Simulation summary

Formula & Symmetry & Case & Method & Result \\
\hline
ZnPbSe2 & R-3m, #166 & - & PET-MAD-S 1.6 (machine-learned potential) & lowest optical phonon frequency at Γ (imaginary shown as negative) -29.87 cm⁻¹ \\
cubic WO3 & - & uniaxially strained by +1.6% along [001] & LAK & lowest optical phonon frequency at Γ (imaginary shown as negative) -363.0 cm⁻¹ \\
hexagonal Li3P & P6_3/mmc, #194 & ε_biax = +3% in the (0001) plane & PBE+D3 & lowest optical phonon frequency at Γ (imaginary shown as negative) 121.1 cm⁻¹ \\
ReMoS4 & - & nanosheet, +3% equibiaxial in-plane strain & PET-OMAD-S (machine-learned potential) & lowest optical phonon frequency at Γ (imaginary shown as negative) 96.24 cm⁻¹ \\
GeZrN2 & R-3m, #166 & - & PBE & lowest optical phonon frequency at Γ (imaginary shown as negative) -162.1 cm⁻¹ \\
ordered Sc0.75Al0.25N & C2/m, #12 & (001)-plane biaxial strain: -2.4%, cell clamped out of plane & PET-OMat-S (machine-learned potential) & lowest optical phonon frequency at Γ (imaginary shown as negative) 192.7 cm⁻¹ \\
SnZrO4 & Cmmm, #65 & - & PBE & lowest optical phonon frequency at Γ (imaginary shown as negative) 128.5 cm⁻¹; mean electronic dielectric constant ε∞ 4.738; orientationally averaged refractive index in the long-wavelength limit 2.177 \\
CaF2-type NiSi2 & - & uniaxially strained by -0.8% along [001] & GFN1-xTB (tight binding) & lowest optical phonon frequency at Γ (imaginary shown as negative) 173.2 cm⁻¹ \\
GeSi2 & Imma, #74 & - & r2SCAN & lowest optical phonon frequency at Γ (imaginary shown as negative) 109.1 cm⁻¹ \\
CaMnF4 & I4/mcm & -1.2% biaxial strain in the (001) plane & SevenNet-l3i5 (machine-learned potential) & lowest optical phonon frequency at Γ (imaginary shown as negative) -80.00 cm⁻¹ \\
ZrSe2 & P-3m1 & -4.5% uniaxial strain along [11-20] & PBE+rVV10L & lowest optical phonon frequency at Γ (imaginary shown as negative) 107.7 cm⁻¹ \\
moncheite (PtTe2) & - & - & LDA & lowest optical phonon frequency at Γ (imaginary shown as negative) 104.2 cm⁻¹ \\
Ga5AlN6 & Cm & - & GFN1-xTB (tight binding) & lowest optical phonon frequency at Γ (imaginary shown as negative) 86.51 cm⁻¹ \\
K2TeBr6 & Fm-3m & at 2 GPa & MACE-MPA-0 (machine-learned potential) & lowest optical phonon frequency at Γ (imaginary shown as negative) -36.88 cm⁻¹ \\
SnSi2 & I-4m2, #119 & (110)-plane biaxial strain: +1.6%, cell clamped out of plane & r2SCAN & lowest optical phonon frequency at Γ (imaginary shown as negative) 71.28 cm⁻¹ \\
YRbOTe & Pmm2, #25 & - & PBE & lowest optical phonon frequency at Γ (imaginary shown as negative) 50.75 cm⁻¹ \\